Simulation summary

HSE12s+SOC predicts that BaRh2GeP (space group I4mm) has a calculated band gap of 0.00 eV.